Calculated properties

r²SCAN run on La2NS in #166 finished: formation energy = -1.99 eV/atom
the learned potential PET-MAD (on structures that it relaxed and DFT didn't) run on LaOF in #70, ion: F, by: vacancy finished: migration barrier for F by vacancies, by a learned potential = 0.43 eV, migration barrier for F by vacancies in all three directions, by a learned potential = 0.43 eV
r²SCAN run on ZrNiP in #62 finished: formation energy = -1.19 eV/atom
PBE run on TaC on 2.5 nm HfO2 and 0.5 nm SiO2, oxygen plane with 3 C finished: work of separation = 8.48 J/m²
r²SCAN run on Ba2Rh3Ga in #166 finished: density = 8.81 g/cm³, energy above competing phases = 57 meV/atom, cohesive energy = 4.25 eV/atom, states at Fermi level = 0.35 per eV per atom
PBE run on La9InN6(0 1 0) surface in #65 finished: surface energy = 0.68 J/m2
HSE06 run on CdThTeO6 in #149 finished: calculated band gap = 4.46 eV
r²SCAN run on YZr4Bi in #63 finished: magnetic moment = 0.00 μB/atom
r²SCAN run on YPt(0 1 0) surface in #63 finished: adsorption energy of whole CH4 in r2SCAN = -0.15 eV
r²SCAN-D4 run on chabazite-type SiO2 with 10 bridging CF2 groups finished: binding of H2O = 48.9 kJ/mol, density = 1.96 g/cm³
r²SCAN run on CaSm2CF4 in #166 finished: density = 5.93 g/cm³, energy above competing phases = 3 meV/atom
r²SCAN+rVV10 run on CsMgBr3 in #194 finished: magnetic moment = 0.00 μB/atom
rev-vdW-DF2 run on Pb7HgI16 in #12 finished: formation energy = -0.58 eV/atom
Our DFT code (PBEsol) run on CdTe: CdTe with 1 As and 3 Se added, and 3 Te removed, in charge state +1, structure a2e60e finished: energy from the start = 0.22 eV
r²SCAN run on In(OH)3 in #148 finished: formation energy = -1.37 eV/atom [lab value: In(OH)3 (Im-3): formation enthalpy -895 kJ/mol, or -1.33 eV/atom (298 K)]
r²SCAN run on ThHfSb in #139 finished: volume = 26.7 Å³/atom
r²SCAN run on Pb4Ta2O9 in #143 finished: volume = 15.6 Å³/atom
r²SCAN run on alpha-Dy2S3(1 0 0) surface finished: surface energy = 0.49 J/m2
r²SCAN-D4 run on Mg MOF-74 with Mn on 2 of six sites and Cl on its rings finished: binding of PH3 = 73.2 kJ/mol, density = 1.24 g/cm³, largest sphere that passes = 8.5 Å
VASP (PBE+U) run on Li–O in Al6Ga30N36 finished: level above the valence edge = 1.057 eV, barrier to hole capture = 0.135 eV, log10 of the hole capture coefficient = -6.04 cm³/s, DLTS peak temperature = 447 K
r²SCAN+rVV10 run on Ti4CH3 in R-3m, (01-18) surface finished: work function = 4.00 eV
PBE run on surface of H2N–Si–O–Si–NH2 dimers strained by −2% finished: strain and crowding energy = 0.06 eV per dimer, ionisation energy = 3.59 eV
r²SCAN run on Y3O3SCl in #166 finished: calculated band gap = 3.52 eV
r²SCAN run on Gd2Ni in #194, H at an interstitial site (H_i) finished: binding energy of one added H atom = 0.79 eV, volume that one added H atom takes up = 1.3 Å³, change of the cell's net moment with one H atom added = -0.37 μB